[OFR2] La2RhIn8 (space group Cmmm, #65): density of states within about 0.4 eV of the Fermi level = 0.418 states/eV per atom
[LDA] CrCo5Al4 (space group P4/mmm): calculated band gap = 0.00 eV
[HSE06+D3] RhSbSe4 (space group C2/m, #12), sheet, 4L: calculated smallest direct gap = 1.435 eV
[HSE12s] Nb3TiC2Ge2 (11-20) (space group P3m1, #156), t_film = 7.9 Å (remark: doubtful: it includes the strain energy of another functional's geometry): surface energy = 2.46 J/m2
[optB88-vdW] padmaite (PdBiSe), substitutional platinum impurity at the palladium site (PtPd), 1 out of 8 (remark: doubtful: it includes the strain energy of another functional's geometry): substitution energy = 0.09 eV
[r2SCAN] LaScRhSi2 (space group I-4m2, #119), substitutional tin impurity at the silicon site (SnSi), 1 out of 10: lattice constant a = 4.228 Å, lattice constant c = 11.23 Å, mean distance from the doped site to its 5 nearest neighbours = 2.767 Å, change in volume per atom = 2.495 %
[r2SCAN] rhodium, neutral rhodium vacancy (VRh), calculated in a cell of 27 atoms: density of states within about 0.4 eV of the Fermi level = 1.422 states/eV per atom
[WC] MoPt2Ge3 (010) (space group Pmc2_1, #26), t_film = 9.3 Å (remark: doubtful: it includes the strain energy of another functional's geometry): surface energy = 2.27 J/m2
[r²SCAN+SOC] Nb4SnC2S (11-20) (space group P-6m2, #187), t_film = 8.1 Å (remark: doubtful: it includes the strain energy of another functional's geometry): surface energy = 2.11 J/m2
[r²SCAN+rVV10] MoSeTe (space group P-3m1, #164), neutral tellurium-on-selenium antisite (TeSe) (site 1 of 2), calculated in a cell of 36 atoms: mean outward shift of the defect site's first shell of neighbours = 0.079 Å, largest shift of a host atom = 0.086 Å
[PBEsol] PbB2Se4 (space group I422), (100) surface, 11.1 Å film: ionization potential = 5.46 eV
[HSE06] La5Pd2Al (space group Fmmm, #69), substitutional lead impurity at the aluminum site (PbAl), 1 out of 4: density of states within about 0.4 eV of the Fermi level = 0.867 states/eV per atom